First-principles data

Cl-terminated m-HfO2(-111) (9.2 Cl nm⁻²), reaction Hf* + 4 Cl* + Hdmae(g) → Hf vacancy + HfCl3(dmae)(g) + HCl(g) (dmae = 2-dimethylaminoethoxide) at a top Hf atom (originally bonded to 4 O and 3 Cl), in-plane supercell area: 1.31 nm2 / r2SCAN+rVV10 (remark: this method missed its lab check on which materials etch; includes the strain of a crowded layer; may include a rearrangement of the surface) / overall reaction energy per atom removed: 0.95 eV
isolated neutral Li–In diatomic system, lowest-lying state found, measured from the free-atom dissociation limit / scalar-relativistic CCSD(T) (remark: not checked against measurements) / interaction energy (0.8 Å apart): 79.47 eV / interaction energy (0.9 Å apart): 50.67 eV / interaction energy (1 Å apart): 33.00 eV / interaction energy (1.1 Å apart): 22.03 eV / interaction energy (1.2 Å apart): 15.08 eV / interaction energy (1.3 Å apart): 10.51 eV
Sr2TiO4 in the Ruddlesden-Popper structure, pseudomorphic (001) layer, in-plane strain εxx = εyy = -0.5%, I4/mmm, indexed on the ideal RP cell with b ≥ a / PBEsol (remark: the same calculation in r2SCAN+rVV10 missed its lab check; r2SCAN+rVV10 missed a lab check of how strain shifts anatase's soft mode) / soft-mode frequency along a: 139 cm-1 / soft-mode frequency along b: 139 cm-1 / soft-mode frequency along c: 212 cm-1 / soft-mode share of the ionic permittivity along a: 0.71 / soft-mode share of the ionic permittivity along b: 0.71 / soft-mode share of the ionic permittivity along c: 0.33
orthorhombic SrPtIn2 (Cmcm), structure optimized with r2SCAN, axes chosen so that b > c > a / r2SCAN + SOC / mean Fermi velocity: 6.54 ×10⁵ m/s
clean, distorted cubic TaN(100) surface, Cl atom (bonded to Mo, and to Ta of the surface; one of 2 alike) of intact adsorbed MoO2Cl2, at a coverage of 0.65/nm² / r2SCAN ΔSCF on r2SCAN+rVV10 geometries (remark: not checked against measurements; the thin slab distorts; the surface is metastable, as it has a lower form; the slab is probably too thin, so it may be 0.4 eV off) / core-level Cl 2p3/2 binding-energy shift (relative to Cl bonded to Mo in gaseous MoO2Cl2, after adding the adsorbate-free surface's work function): -4.04 eV / initial-state part of the Cl 2p3/2 shift (relative to Cl bonded to Mo in gaseous MoO2Cl2, after adding the adsorbate-free surface's work function): -1.84 eV / final-state (screening) part of the Cl 2p3/2 shift (relative to Cl bonded to Mo in gaseous MoO2Cl2, after adding the adsorbate-free surface's work function): -2.20 eV
β-Si3N4 (P63/m), interstitial Sn, in the lowest form on its migration path / HSE06 (remark: not checked against measurements) / lowest principal value of the elastic dipole (positive if it expands the crystal) (charge 0): 4.1 eV / middle principal value of the elastic dipole (positive if it expands the crystal) (charge 0): 15.5 eV / highest principal value of the elastic dipole (positive if it expands the crystal) (charge 0): 15.5 eV
bare Mo(110), reaction Hthd → C11H19O2* + H* (by C-H scission; Hthd = 2,2,6,6-tetramethyl-3,5-heptanedione (enol)), 1.54 nm² cell, gas at 10 Pa / transition-state theory on rev-vdW-DF2//r2SCAN+rVV10 (remark: this method missed its lab check on sticking probabilities; assumes that the H is carried off; with estimated vibrations) / log10 of the net rate per site in s⁻¹, ignoring competing reactions (150 °C): 4.3 / log10 of the net rate per site in s⁻¹, ignoring competing reactions (250 °C): 4.2 / log10 of the net rate per site in s⁻¹, ignoring competing reactions (350 °C): 4.2 / log10 of the net rate per site in s⁻¹, ignoring competing reactions (450 °C): 4.2
wurtzite GaN with 33.3% La on the cation sublattice, (0001) film, equibiaxial strain +2%, one SQS realization, cell contents Ga32La16N48 / LDA (remark: not checked against measurements) / lattice constant a: 3.462 Å / lattice constant c: 5.353 Å
otherwise H-passivated (110) surface of Si, band of the torsion of SiH bonded to Ge (mixed with the bend of H bonded to two Si; one mode per cell) at the reacting site after the step SiH3* → SiH* + H2(g) (at two bonded surface atoms (Ge-SiH3 and Ge-H)), slab model with a cell area of 1.3 nm² / PBEsol (remark: the product may have lower forms) / harmonic wavenumber: 489 cm-1
gas-phase dissociative electron attachment e⁻ + Zr(NMe2)2(OH) → Zr(NMe2)2 + OH⁻ / ωB97M-V//ωB97X-D3(BJ) (remark: not checked against measurements; a ground state's spin is unsure; spin-contaminated) / thermochemical threshold energy at 0 K: 3.89 eV
interstitial H in amorphous In-Zn oxide (In:Zn = 1:3), 153-atom sample no. 1, Fermi level at the conduction band minimum, against ½H2 / DD-PBE0 (remark: a learned potential made the glass; not checked against measurements; includes a lasting rearrangement of the glass) / formation energy at the most stable site (charge -1, as a hydroxyl beside two trapped electrons): -0.37 eV
low quartz (silicon dioxide), Sn_Si center, charge -1, spin 1/2, about C1 symmetry, nucleus: O with 1 Si at 1.57 Å and 1 Sn at 1.99 Å, 1.99 Å from the atom with the most spin / HSE06 (remark: a lower, rearranged state exists) / principal ¹⁷O hyperfine value (smallest in size): -40.4 MHz / principal ¹⁷O hyperfine value (middle in size): -40.5 MHz / principal ¹⁷O hyperfine value (largest in size): -49.3 MHz / core-polarization part of the isotropic ¹⁷O hyperfine coupling: 1.20 MHz
wurtzite gallium(III) nitride (P63mc), Co_Ga center, -1 charge state with 3 unpaired e⁻ / r2SCAN / displacement of Co from the lattice site: 0.00 Å
cubic YPb3 (Pm-3m) / r2SCAN + Boltzmann transport with electron-phonon scattering (remark: this method missed its lab check) / phonon-limited resistivity at 295 K: 27.9 μΩ cm / electron mean free path at 295 K, as ρλ over the phonon-limited resistivity: 3.61 nm
O vacancy near the monoclinic-HfO2(001)/amorphous-SiO2 interface, d = 3.4 Å from interface 1 into the monoclinic HfO2 layer, site with 3 Hf nearest neighbours / HSE06 (remark: one site in one model; a metastable level; this method missed its lab check) / transition level above valence band of amorphous SiO2 (-1/-2): 5.74 eV / transition level below conduction band of amorphous SiO2 (-1/-2): 1.74 eV
the reactant complex of the gas-phase ligand exchange Ru(MeCp)2 + AlH3 → RuH(MeCp) + AlH2(MeCp), singlet / ωB97X-D3(BJ) / entropy at 298 K and 1 bar relative to the separated reactants: -129.3 J/(mol K) / total Hirshfeld charge on the first reactant's atoms: 0.25 e